DFT results

Y<sub>2</sub>ZrAg (space group P4/mmm) by r2SCAN meta-GGA => reflectance (450 nm) 54 %, reflectance (550 nm) 57 %, reflectance (633 nm) 60 %, reflectance (650 nm) 60 %
Pd<sub>8</sub>GaTe<sub>2</sub> (space group C2/m) by r2SCAN meta-GGA => energy of formation -0.36 eV/atom
FrSb(AsO4)2 (space group P-3) by r2SCAN meta-GGA => mean electron mass 0.64 m_e
Ba12PtAg6 (space group R-3) by r2SCAN meta-GGA => mean Bader basin volume (Ba) 40.4 Å³, mean Bader basin volume (Pt) 48.8 Å³, mean Bader basin volume (Ag) 56.7 Å³
Ag<sub>5</sub>Au<sub>6</sub>Sb (space group Immm) by r2SCAN meta-GGA => reflectance (450 nm) 57 %, reflectance (550 nm) 70 %, reflectance (633 nm) 75 %, reflectance (650 nm) 76 %
VCrNiIr (space group Pmmm) by r2SCAN meta-GGA => states at the Fermi level per eV per atom of its element (V 3d) 1.00, states at the Fermi level per eV per atom of its element (Cr 3d) 0.89, states at the Fermi level per eV per atom of its element (Ni 3d) 0.40, states at the Fermi level per eV per atom of its element (Ir 5d) 0.48
Pd4AgSn (space group C2/m) by r2SCAN meta-GGA => field gradient Vzz (Ag) 4.94 ×10²¹ V/m², field gradient's asymmetry (Ag) 0.54, field gradient Vzz (Sn) 5.24 ×10²¹ V/m², field gradient's asymmetry (Sn) 0.09
NaMg<sub>4</sub>(AsO<sub>4</sub>)<sub>3</sub> (space group I-42d) by HSE06 hybrid DFT => calculated band gap 5.61 eV
HfNiAl3 (space group Pnma) by r2SCAN meta-GGA => reflectance (450 nm) 52 %, reflectance (550 nm) 50 %, reflectance (633 nm) 53 %, reflectance (650 nm) 53 %
K<sub>2</sub>CdBr<sub>3</sub>Cl (space group Immm) by r²SCAN+rVV10 => volume 32.6 Å³/atom
(H<sub>3</sub>O)SO<sub>3</sub>F (space group Pnma) by r²SCAN+rVV10 => mean electron mass 0.57 m_e
La2Cu4SnGe3 (space group P-4m2) by r2SCAN meta-GGA => unscreened plasma energy of free electrons 4.46 eV, least unscreened plasma energy over polarisations 3.50 eV, lowest plasmon 14.25 eV, sunlight absorbed by an opaque piece 43 %, daylight through a 10 nm film 25 %, width of hyperbolic range 0.00 eV
GaCr<sub>3</sub>S<sub>6</sub> (space group P3m1) by r2SCAN meta-GGA => nearest neighbours (Ga–S) 2.23 Å, nearest neighbours (Cr–S) 2.30 Å
KCuFeS<sub>2</sub> (space group I-4m2) by r2SCAN meta-GGA => nearest neighbours (Cu–S) 2.36 Å, nearest neighbours (Fe–S) 2.36 Å, nearest neighbours (K–S) 3.37 Å
Cs<sub>4</sub>PtP<sub>2</sub>S<sub>8</sub> (space group P-1) by r²SCAN+rVV10 => volume 30.0 Å³/atom
YAgAu<sub>2</sub> (space group Pmmn) by r2SCAN meta-GGA => elastic constant (C44) 39.5 GPa, elastic constant (C55) 4.3 GPa, elastic constant (C66) 31.7 GPa
Ni<sub>5</sub>IrGa<sub>6</sub> (space group C2/m) by r2SCAN meta-GGA => electrons per atom (filled shells, Ni 3d) 8.9, band centre from the Fermi level (filled shells, Ni 3d) -2.20 eV, electrons per atom (filled shells, Ir 5d) 8.1, band centre from the Fermi level (filled shells, Ir 5d) -3.53 eV, electrons per atom (filled shells, Ga 4s) 1.0, band centre from the Fermi level (filled shells, Ga 4s) -8.06 eV
potassium pentavanadate (K<sub>3</sub>V<sub>5</sub>O<sub>14</sub>) (space group P31m) by r2SCAN meta-GGA => r2SCAN gap without the coupling 2.44 eV
CsKNiI₄ (space group P2₁/m, No. 11) by r²SCAN+U+rVV10 => sizes of spin moments (with spin-orbit coupling, Ni) 1.56 μB
ScZrIn (space group P63/mmc) by r2SCAN meta-GGA (remark: metallic, and in good metals electrons carry most of the heat) => bulk over shear modulus 1.81, longitudinal sound speed 4.90 km/s, transverse sound speed 2.76 km/s, mean sound speed 3.07 km/s, Debye temperature 323 K, minimum lattice thermal conductivity 0.72 W/(m K)
Tl<sub>2</sub>SrBe<sub>2</sub>F<sub>8</sub> (space group C2) by r²SCAN+rVV10 => electron mass (along a) 0.68 m_e, electron mass (along b) 0.70 m_e
Sr<sub>2</sub>U<sub>3</sub>S<sub>8</sub> (space group C2/m) by HSE06 hybrid DFT => calculated band gap 2.06 eV
BaPtZn2 (space group R-3m) by r2SCAN meta-GGA => plasma frequency 4.77 eV, rms Fermi velocity 6.88 ×10⁵ m/s, resistivity times mean free path 17.0 ×10⁻¹⁶ Ω m², lowest plasma frequency 2.38 eV, highest plasma frequency 5.60 eV, resistivity times mean free path along best axis 13.0 ×10⁻¹⁶ Ω m²
SrCoPuO<sub>5</sub> (space group C2/c) by r²SCAN+U shifted to the HSE06 gap => calculated onset above band gap 0.40 eV, onset of direct absorption at 10 per μm 2.38 eV, direct absorption at 589 nm 0.00 per μm, efficiency of an ideal solar cell 0.5 μm thick by direct absorption 13.2 %
Ca(HSeO<sub>4</sub>)<sub>2</sub>·H<sub>2</sub>O (space group P2<sub>1</sub>/c) by r²SCAN+rVV10 shifted to the HSE06 gap => onset of direct absorption at 1 per μm 6.37 eV, calculated onset above band gap 0.54 eV, onset of direct absorption at 10 per μm 6.90 eV, direct absorption at 589 nm 0.00 per μm, efficiency of an ideal solar cell 0.5 μm thick by direct absorption 0.0 %
C<sub>10</sub>H<sub>14</sub>Cl<sub>2</sub>N<sub>4</sub>O<sub>7</sub>P<sub>2</sub> (space group C2/c) by r²SCAN+rVV10 => nearest neighbours (C–Cl) 1.72 Å
KTl2I3 (space group Immm) by r²SCAN+rVV10 => calculated band gap 2.93 eV
K2Ga4O7 (space group P-31m) by r2SCAN meta-GGA => volume 11.9 Å³/atom
Cu6ZnIn (space group Pmm2) by r2SCAN meta-GGA => states at the Fermi level per eV per atom of its element (Cu 3d) 0.086, states at the Fermi level per eV per atom of its element (Zn 3d) 0.007, states at the Fermi level per eV per atom of its element (In 5s) 0.092, states at the Fermi level per eV per atom of its element (In 5p) 0.43
ZrFeC (space group P-62m) by r2SCAN meta-GGA => mean Bader charge (Zr) 1.68 e, mean Bader charge (Fe) 0.01 e, mean Bader charge (C) -1.69 e
Li<sub>4</sub>PaPu<sub>3</sub>S<sub>8</sub> (space group R-3m) by r2SCAN meta-GGA => states at Fermi level with spin-orbit coupling 0.62 per eV per atom
TmNiAl<sub>4</sub> (space group Cmcm) by r2SCAN meta-GGA => mean Bader charge (Tm) 1.43 e, mean Bader charge (Ni) -3.75 e, mean Bader charge (Al) 0.58 e